{"formula": "V-Cr compound V₃Cr₂", "sg": "#69", "xc": "rev-vdW-DF2", "density of states within about 0.4 eV of the Fermi level [states/eV per atom]": 1.200}
{"formula": "Mo3Al", "sg": "Cmcm", "xc": "DFT-r2SCAN", "density of states within about 0.2 eV of the Fermi level [states/eV per atom]": 0.864}
{"formula": "GaIBr", "sg": "C2/m", "xc": "HSE06+D3(BJ)", "calculated band gap [eV]": 2.90}
{"formula": "NaScS₂ (sodium scandium sulfide)", "sg": "#164", "xc": "DFT-PBEsol", "electron effective mass [m_e]": 0.87}